Relaxed structures from a DFT study of an Al vacancy near the interface of pseudomorphic Al0.5Ga0.5N on GaN(0001)

They can include metastable forms and reference structures, such as a clean host or a free molecule. Learned potentials proposed many of the starting structures, and made any amorphous part.

A periodic cell (Al79Ga240N320, charge -3), relaxed in HSE06:
639
Lattice="12.7344 11.0283 0 -12.7344 11.0283 0 0 0 25.6158" pbc="T T T"
N 0.002 1.839 0.712
N -4.779 4.594 0.681
N -1.592 4.597 0.723
N 1.59 4.594 0.667
N 4.775 4.597 0.71
N -6.37 7.35 0.679
N -3.183 7.354 0.725
N -0.004 7.352 0.679
N 3.185 7.355 0.722
N 6.365 7.352 0.679
N -11.142 10.112 0.712
N -7.962 10.109 0.667
N -4.774 10.11 0.722
N -1.595 10.108 0.681
N 1.593 10.111 0.726
N 4.772 10.109 0.682
N 7.96 10.111 0.726
N 11.138 10.107 0.679
N -9.554 12.865 0.66
N -6.367 12.867 0.711
N -3.186 12.865 0.679
N 0.001 12.867 0.727
N 3.18 12.865 0.684
N 6.368 12.867 0.728
N 9.547 12.865 0.68
N -4.778 15.623 0.678
N -1.59 15.624 0.726
N 1.589 15.621 0.682
N 4.776 15.624 0.727
N -3.182 18.382 0.724
N -0.003 18.378 0.68
N 3.184 18.38 0.724
Ga -3.189 3.674 1.332
Ga 0.007 3.678 1.335
Ga 3.178 3.671 1.318
Ga -4.782 6.431 1.333
Ga -1.588 6.436 1.345
Ga 1.586 6.428 1.326
Ga 4.779 6.433 1.339
Ga -9.547 9.197 1.335
Ga -6.376 9.19 1.326
Ga -3.181 9.194 1.346
Ga -0.006 9.187 1.334
Ga 3.188 9.192 1.347
Ga 6.361 9.187 1.334
Ga 9.555 9.193 1.347
Ga -7.967 11.946 1.318
Ga -1.599 11.944 1.334
Ga 1.595 11.95 1.35
Ga 4.77 11.944 1.336
Ga 7.964 11.95 1.348
Ga 11.14 11.946 1.327
Ga -11.136 11.952 1.333
Ga -4.775 11.952 1.339
Ga -6.366 14.706 1.334
Ga -3.191 14.702 1.332
Ga 0.003 14.707 1.349
Ga 3.178 14.702 1.336
Ga 6.371 14.707 1.349
Ga -4.782 17.458 1.331
Ga -1.588 17.465 1.347
Ga 1.586 17.459 1.333
Ga 4.779 17.465 1.346
Ga -0.003 20.218 1.326
N -3.187 3.675 3.292
N 0.001 3.677 3.292
N 3.181 3.675 3.28
N -4.778 6.432 3.293
N -1.591 6.435 3.3
N 1.589 6.432 3.287
N 4.777 6.434 3.295
N -9.55 9.192 3.292
N -6.37 9.189 3.287
N -3.182 9.192 3.301
N -0.003 9.19 3.294
N 3.185 9.192 3.302
N 6.364 9.19 3.294
N 9.552 9.191 3.301
N -11.141 11.949 3.288
N -7.962 11.947 3.28
N -4.775 11.949 3.295
N -1.594 11.946 3.294
N 1.593 11.948 3.305
N 4.773 11.946 3.297
N 7.96 11.948 3.303
N 11.14 11.947 3.288
N -6.366 14.706 3.291
N -3.186 14.704 3.292
N 0.001 14.706 3.304
N 3.181 14.703 3.296
N 6.368 14.705 3.304
N -4.778 17.461 3.291
N -1.591 17.463 3.301
N 1.589 17.46 3.293
N 4.777 17.462 3.301
N -0.002 20.218 3.287
Ga 0.001 1.838 3.926
Ga -4.774 4.596 3.937
Ga -1.591 4.594 3.929
Ga 1.594 4.594 3.929
Ga 4.772 4.593 3.925
Ga 3.182 7.35 3.929
Ga -6.367 7.355 3.934
Ga -3.185 7.352 3.933
Ga 0.001 7.351 3.934
Ga 6.367 7.351 3.934
Ga -11.143 10.112 3.926
Ga -7.96 10.113 3.929
Ga -4.779 10.11 3.929
Ga -1.593 10.109 3.937
Ga 1.59 10.108 3.935
Ga 4.776 10.109 3.938
Ga 7.958 10.108 3.934
Ga 11.145 10.111 3.933
Ga -9.551 12.867 3.926
Ga -6.371 12.866 3.925
Ga -3.186 12.867 3.934
Ga -0.003 12.866 3.935
Ga 3.184 12.867 3.939
Ga 6.367 12.866 3.935
Ga 9.553 12.867 3.935
Ga -4.777 15.623 3.931
Ga -1.595 15.624 3.933
Ga 1.592 15.625 3.938
Ga 4.774 15.624 3.935
Ga -3.186 18.38 3.933
Ga 0 18.383 3.935
Ga 3.182 18.383 3.929
N 0 1.838 5.88
N -4.776 4.596 5.892
N -1.593 4.596 5.883
N 1.592 4.596 5.881
N 4.774 4.595 5.879
N -6.368 7.353 5.888
N -3.185 7.353 5.889
N -0.001 7.352 5.888
N 3.183 7.352 5.884
N 6.367 7.353 5.888
N -11.144 10.111 5.88
N -7.959 10.111 5.881
N -4.777 10.11 5.883
N -1.593 10.11 5.892
N 1.591 10.108 5.891
N 4.775 10.109 5.893
N 7.959 10.109 5.891
N 11.143 10.11 5.886
N -9.551 12.867 5.876
N -6.369 12.866 5.879
N -3.184 12.867 5.888
N -0.001 12.866 5.891
N 3.183 12.866 5.894
N 6.367 12.866 5.892
N 9.551 12.867 5.889
N -4.775 15.625 5.885
N -1.593 15.624 5.89
N 1.591 15.624 5.893
N 4.774 15.623 5.891
N -3.184 18.381 5.889
N 0 18.382 5.889
N 3.183 18.38 5.884
Ga -3.181 3.677 6.53
Ga 0.001 3.675 6.525
Ga 3.184 3.673 6.529
Ga -4.776 6.435 6.531
Ga -1.593 6.432 6.53
Ga 1.592 6.431 6.528
Ga 4.774 6.43 6.528
Ga -9.552 9.193 6.525
Ga -6.37 9.194 6.528
Ga -3.188 9.191 6.531
Ga -0.002 9.188 6.531
Ga 3.183 9.186 6.532
Ga 6.368 9.189 6.531
Ga 9.553 9.191 6.532
Ga -11.14 11.95 6.53
Ga -4.78 11.948 6.527
Ga -1.595 11.948 6.531
Ga 1.59 11.946 6.532
Ga 4.776 11.946 6.532
Ga 7.961 11.947 6.531
Ga 11.147 11.948 6.529
Ga -7.962 11.95 6.529
Ga -6.37 14.704 6.524
Ga -3.186 14.705 6.529
Ga -0.002 14.705 6.531
Ga 3.183 14.706 6.531
Ga 6.367 14.705 6.531
Ga -4.776 17.461 6.53
Ga -1.592 17.463 6.531
Ga 1.592 17.465 6.53
Ga 4.774 17.464 6.53
Ga 0.002 20.222 6.529
N -3.183 3.676 8.481
N -0.003 3.678 8.47
N 3.183 3.675 8.471
N -4.777 6.433 8.483
N -1.594 6.434 8.484
N 1.591 6.435 8.475
N 4.775 6.435 8.477
N -9.552 9.188 8.47
N -6.367 9.191 8.475
N -3.187 9.191 8.486
N -0.002 9.191 8.484
N 3.183 9.189 8.487
N 6.369 9.191 8.484
N 9.553 9.192 8.486
N -11.14 11.95 8.475
N -7.961 11.949 8.471
N -4.776 11.947 8.477
N -1.593 11.948 8.483
N 1.591 11.946 8.487
N 4.775 11.947 8.485
N 7.96 11.948 8.486
N 11.143 11.947 8.476
N -6.366 14.706 8.469
N -3.184 14.705 8.48
N -0.001 14.704 8.486
N 3.183 14.704 8.485
N 6.366 14.704 8.486
N -4.774 17.463 8.481
N -1.591 17.462 8.485
N 1.592 17.462 8.482
N 4.774 17.461 8.484
N 0 20.22 8.476
Ga 0.005 1.84 9.13
Ga -4.772 4.596 9.124
Ga -1.587 4.592 9.128
Ga 1.594 4.591 9.126
Ga 4.772 4.59 9.129
Ga 0.003 7.349 9.126
Ga 3.182 7.343 9.132
Ga 6.365 7.349 9.126
Ga -6.368 7.359 9.126
Ga -3.186 7.352 9.128
Ga -11.14 10.115 9.13
Ga -7.962 10.115 9.126
Ga -4.784 10.113 9.131
Ga -1.595 10.11 9.124
Ga 1.59 10.105 9.127
Ga 4.776 10.106 9.125
Ga 7.961 10.108 9.128
Ga 11.151 10.114 9.13
Ga -6.375 12.868 9.129
Ga -3.19 12.867 9.125
Ga -0.004 12.865 9.126
Ga 3.184 12.866 9.123
Ga 6.368 12.865 9.126
Ga 9.559 12.866 9.127
Ga -4.781 15.622 9.124
Ga -1.596 15.624 9.126
Ga 1.592 15.628 9.124
Ga 4.774 15.626 9.126
Ga -3.185 18.381 9.128
Ga 0.002 18.388 9.127
Ga 3.182 18.388 9.128
Ga -9.549 12.869 9.153
N -0.008 1.847 11.062
N -4.775 4.595 11.076
N -1.6 4.598 11.08
N 1.582 4.6 11.054
N 4.785 4.598 11.059
N 3.18 7.347 11.083
N -6.366 7.351 11.074
N -3.19 7.353 11.082
N -0.001 7.356 11.074
N 6.371 7.357 11.074
N -11.14 10.099 11.062
N -7.962 10.1 11.054
N -4.784 10.11 11.083
N -1.593 10.113 11.076
N 1.588 10.107 11.083
N 4.777 10.109 11.078
N 7.959 10.11 11.082
N 11.151 10.114 11.079
N -9.545 12.871 11.081
N -6.363 12.876 11.059
N -3.181 12.869 11.072
N -0.002 12.864 11.082
N 3.185 12.866 11.076
N 6.363 12.863 11.082
N 9.553 12.868 11.075
N -4.767 15.63 11.073
N -1.593 15.622 11.081
N 1.594 15.622 11.076
N 4.772 15.619 11.082
N -3.183 18.383 11.082
N 0.003 18.382 11.075
N 3.181 18.373 11.08
Ga -3.181 3.674 11.725
Ga 0.013 3.674 11.717
Ga -4.782 6.433 11.724
Ga -1.59 6.434 11.715
Ga 1.589 6.413 11.739
Ga 4.776 6.416 11.728
Ga -9.548 9.204 11.716
Ga -6.387 9.2 11.738
Ga -3.193 9.196 11.716
Ga -0.007 9.186 11.725
Ga 3.185 9.18 11.716
Ga 6.368 9.185 11.725
Ga 9.564 9.197 11.716
Ga -1.601 11.948 11.724
Ga 1.592 11.945 11.712
Ga 4.773 11.942 11.723
Ga -4.793 11.957 11.728
Ga 7.967 11.95 11.713
Ga 11.161 11.955 11.743
Ga -6.375 14.702 11.715
Ga -3.191 14.703 11.723
Ga 0 14.706 11.712
Ga 3.18 14.703 11.722
Ga 6.37 14.705 11.712
Ga -4.778 17.46 11.724
Ga -1.586 17.466 11.713
Ga 1.59 17.465 11.725
Ga 4.776 17.467 11.714
Ga 0.015 20.231 11.743
Ga 3.182 3.668 11.794
Ga -11.128 11.957 11.777
Ga -7.969 11.952 11.794
N 3.149 3.942 13.628
N -11.314 11.849 13.615
N -7.75 11.787 13.628
N -3.22 3.66 13.69
N 0.018 3.708 13.665
N -4.802 6.397 13.689
N -1.573 6.459 13.668
N 1.522 6.475 13.693
N 4.838 6.505 13.666
N -6.371 9.111 13.693
N -9.516 9.191 13.665
N -3.153 9.208 13.667
N -0.042 9.193 13.69
N 3.213 9.215 13.667
N 6.347 9.192 13.69
N 9.581 9.208 13.668
N -1.606 11.937 13.689
N 4.741 11.93 13.689
N 11.061 11.932 13.695
N -4.687 11.968 13.666
N 1.626 11.965 13.665
N 7.974 11.972 13.666
N -6.322 14.733 13.66
N -3.206 14.69 13.689
N 0.034 14.719 13.666
N 3.152 14.681 13.689
N 6.394 14.718 13.667
N 1.562 17.432 13.69
N -4.796 17.452 13.69
N -1.564 17.464 13.666
N 4.804 17.464 13.667
N -0.053 20.153 13.695
Ga 0.031 1.831 14.28
Al -4.774 4.587 14.271
Ga -1.582 4.594 14.282
Al 1.605 4.611 14.26
Ga 4.756 4.591 14.268
Al -6.363 7.329 14.274
Ga 3.186 7.336 14.271
Ga -3.189 7.356 14.282
Al -0.019 7.371 14.274
Al 6.377 7.367 14.271
Ga -11.134 10.141 14.28
Al -7.942 10.115 14.26
Ga -4.792 10.121 14.271
Al -1.603 10.118 14.27
Ga 1.593 10.107 14.281
Al 4.774 10.106 14.268
Ga 7.97 10.119 14.282
Al 11.156 10.116 14.263
Ga -6.384 12.855 14.268
Al -3.173 12.869 14.271
Ga 0.009 12.867 14.284
Al 3.182 12.863 14.27
Ga 6.364 12.866 14.284
Al 9.541 12.867 14.272
Al -4.783 15.621 14.268
Ga -1.592 15.621 14.284
Al 1.592 15.621 14.271
Ga 4.775 15.622 14.284
Ga -3.175 18.384 14.282
Al -0.005 18.369 14.271
Ga 3.186 18.391 14.282
N -4.812 4.571 16.171
N -1.57 4.617 16.247
N 1.542 4.598 16.169
N 4.821 4.631 16.241
N -6.398 7.316 16.174
N -0.046 7.348 16.173
N 6.345 7.347 16.171
N -3.161 7.37 16.245
N 3.211 7.374 16.241
N -7.985 10.067 16.169
N -4.747 10.125 16.241
N -1.628 10.097 16.169
N 1.619 10.128 16.243
N 4.743 10.093 16.168
N 7.99 10.131 16.245
N 11.11 10.09 16.169
N 3.15 12.846 16.168
N -6.316 12.891 16.241
N -3.203 12.852 16.171
N 0.033 12.883 16.245
N 6.39 12.882 16.245
N 9.506 12.851 16.172
N -4.801 15.61 16.169
N -1.56 15.636 16.245
N 1.56 15.599 16.169
N 4.801 15.633 16.246
N -0.034 18.348 16.172
N -3.151 18.398 16.245
N 3.212 18.388 16.247
N 0.011 1.861 16.253
N -11.118 10.108 16.253
N -9.581 12.851 16.721
Ga -3.19 3.67 16.808
Al 0.012 3.677 16.801
Ga 3.177 3.683 16.776
Ga -4.786 6.424 16.809
Al -1.591 6.437 16.804
Ga 1.578 6.428 16.802
Al 4.784 6.436 16.795
Al -9.545 9.202 16.801
Ga -6.381 9.183 16.802
Al -3.186 9.197 16.8
Ga -0.015 9.189 16.808
Al 3.188 9.189 16.799
Ga 6.362 9.188 16.808
Al 9.562 9.196 16.801
Al -11.148 11.945 16.818
Ga -7.958 11.94 16.776
Ga -1.601 11.945 16.809
Al 1.597 11.949 16.805
Ga 4.764 11.94 16.808
Ga 11.136 11.947 16.802
Al -4.773 11.955 16.795
Al 7.963 11.953 16.806
Al -6.371 14.704 16.794
Ga -3.197 14.7 16.807
Al 0.005 14.707 16.805
Ga 3.173 14.697 16.809
Al 6.371 14.706 16.805
Ga -4.784 17.456 16.805
Al -1.586 17.461 16.805
Ga 1.584 17.457 16.807
Al 4.778 17.463 16.805
Ga -0.003 20.212 16.801
N 0.028 3.699 18.707
N -1.562 6.457 18.703
N 4.816 6.474 18.698
N -9.518 9.203 18.707
N -3.148 9.209 18.7
N 3.216 9.216 18.699
N 9.578 9.207 18.701
N -11.204 11.912 18.743
N -4.722 11.964 18.699
N 1.626 11.968 18.702
N 7.982 11.968 18.704
N -6.33 14.727 18.701
N 0.034 14.722 18.703
N 6.398 14.722 18.704
N -1.563 17.472 18.703
N 4.809 17.474 18.704
N -3.22 3.657 18.774
N 3.149 3.746 18.794
N -4.805 6.407 18.774
N 1.549 6.437 18.771
N -6.387 9.152 18.772
N -0.035 9.181 18.773
N 6.336 9.18 18.772
N -7.917 11.884 18.794
N -1.618 11.931 18.773
N 4.74 11.93 18.772
N 11.083 11.925 18.772
N -3.214 14.686 18.773
N 3.15 14.683 18.773
N -4.807 17.446 18.772
N 1.558 17.436 18.773
N -0.049 20.178 18.771
Al -9.56 12.862 19.055
Ga -0.015 1.838 19.34
Al -4.781 4.589 19.336
Ga -1.582 4.599 19.331
Al 1.585 4.607 19.334
Ga 4.779 4.61 19.328
Al -6.371 7.343 19.334
Ga -3.178 7.358 19.333
Al -0.01 7.356 19.333
Ga 3.191 7.355 19.326
Al 6.361 7.354 19.331
Ga -11.151 10.097 19.341
Al -7.954 10.099 19.335
Ga -4.771 10.115 19.326
Al -1.601 10.109 19.334
Ga 1.599 10.113 19.333
Al 4.768 10.106 19.333
Ga 7.967 10.115 19.334
Al 11.135 10.104 19.329
Ga -6.354 12.865 19.328
Al -3.188 12.862 19.332
Ga 0.009 12.87 19.336
Al 3.176 12.862 19.336
Ga 6.371 12.87 19.336
Al 9.538 12.862 19.334
Al -4.787 15.618 19.33
Ga -1.588 15.624 19.335
Al 1.585 15.619 19.335
Ga 4.782 15.627 19.336
Ga -3.178 18.384 19.332
Al -0.011 18.37 19.333
Ga 3.19 18.387 19.332
N -9.59 12.845 21.133
N -4.815 4.573 21.232
N 1.541 4.586 21.235
N -6.403 7.325 21.232
N -0.04 7.338 21.231
N 6.333 7.337 21.23
N -7.994 10.072 21.235
N -1.629 10.091 21.231
N 4.739 10.091 21.23
N 11.104 10.087 21.229
N -3.216 12.846 21.231
N 3.147 12.845 21.232
N 9.508 12.846 21.232
N -4.806 15.607 21.229
N 1.556 15.599 21.232
N -0.038 18.353 21.231
N 0.013 1.862 21.309
N -1.57 4.617 21.3
N 4.814 4.621 21.302
N -3.157 7.371 21.3
N 3.213 7.374 21.297
N -11.116 10.109 21.309
N -4.745 10.126 21.298
N 1.621 10.128 21.3
N 7.988 10.128 21.301
N -6.327 12.889 21.302
N 0.031 12.883 21.302
N 6.393 12.883 21.302
N -1.561 15.638 21.302
N 4.804 15.637 21.302
N -3.153 18.398 21.3
N 3.212 18.388 21.301
Ga 3.172 3.644 21.799
Al -11.122 11.96 21.807
Ga -7.994 11.955 21.799
Ga -3.195 3.67 21.861
Al 0 3.682 21.86
Ga -4.787 6.426 21.862
Al -1.59 6.438 21.863
Ga 1.581 6.427 21.858
Al 4.779 6.434 21.859
Al -9.547 9.189 21.861
Ga -6.379 9.185 21.858
Al -3.182 9.195 21.862
Ga -0.013 9.186 21.862
Al 3.187 9.192 21.863
Ga 6.357 9.184 21.861
Al 9.556 9.193 21.863
Ga -1.604 11.942 21.863
Al 1.596 11.949 21.866
Ga 4.763 11.94 21.864
Ga 11.131 11.941 21.861
Al -4.775 11.951 21.86
Al 7.962 11.95 21.866
Al -6.364 14.708 21.856
Ga -3.196 14.698 21.86
Al 0.004 14.706 21.866
Ga 3.172 14.698 21.864
Al 6.371 14.706 21.867
Ga -4.787 17.456 21.859
Al -1.589 17.463 21.864
Ga 1.58 17.454 21.861
Al 4.779 17.463 21.864
Ga -0.011 20.211 21.86
N -11.106 11.969 23.73
N -3.22 3.656 23.825
N 0.03 3.699 23.76
N 3.148 3.654 23.793
N -4.81 6.412 23.825
N 1.557 6.418 23.822
N -1.558 6.455 23.762
N 4.809 6.458 23.759
N -9.517 9.205 23.76
N -6.399 9.168 23.823
N -3.148 9.21 23.761
N -0.035 9.173 23.825
N 3.218 9.213 23.762
N 6.332 9.172 23.825
N 9.583 9.21 23.762
N -7.997 11.928 23.793
N -1.626 11.928 23.825
N 4.74 11.928 23.827
N 11.104 11.926 23.824
N -4.738 11.966 23.76
N 1.626 11.968 23.764
N 7.991 11.968 23.764
N -6.33 14.727 23.757
N -3.218 14.685 23.824
N 0.034 14.724 23.764
N 3.148 14.684 23.827
N 6.401 14.724 23.764
N -4.81 17.443 23.823
N 1.556 17.439 23.825
N -1.558 17.48 23.762
N 4.81 17.479 23.763
N -0.039 20.196 23.824
Ga 0.011 1.839 24.367
Al -4.779 4.593 24.397
Ga -1.587 4.598 24.385
Al 1.593 4.59 24.376
Ga 4.773 4.593 24.365
Al 6.362 7.35 24.394
Al -6.372 7.351 24.394
Ga -3.179 7.356 24.386
Al -0.004 7.35 24.394
Ga 3.188 7.355 24.383
Ga -11.138 10.12 24.367
Al -7.964 10.114 24.376
Ga -4.772 10.113 24.383
Al -1.597 10.107 24.396
Ga 1.596 10.112 24.388
Al 4.771 10.107 24.397
Ga 7.963 10.112 24.387
Al 11.138 10.107 24.394
Al -9.554 12.865 24.366
Ga -6.371 12.866 24.365
Al -3.19 12.864 24.394
Ga 0.004 12.869 24.389
Al 3.179 12.864 24.399
Ga 6.371 12.869 24.39
Al 9.547 12.864 24.395
Al -4.782 15.621 24.392
Ga -1.589 15.626 24.387
Al 1.587 15.621 24.398
Ga 4.78 15.627 24.389
Ga -3.18 18.383 24.386
Al -0.005 18.379 24.395
Ga 3.187 18.384 24.385
